DFT results

Compound  Symmetry  Functional  Result
Mg3Li2Cl8 (100) surface  #12  r²SCAN+rVV10  surface energy 0.1 J/m²
Ba4In6O13  Iba2  HSEsol  theoretical least direct gap 1.68 eV; density 6.83 g/cm³; energy above competing phases 34 meV/atom
L10 NiFe (101) surface  #123  the study of adsorption in BEEF-vdW (on RPBE's structures)  spread of the adsorption energy of COOH over BEEF-vdW's ensemble 0.20 eV; spread of the adsorption energy of COOH less that of HCOO over BEEF-vdW's ensemble 0.18 eV; spread of the adsorption energy of HCOO over BEEF-vdW's ensemble 0.29 eV
Mo16PtMg7O32  #1  r²SCAN+U  volume 12 Å³ per atom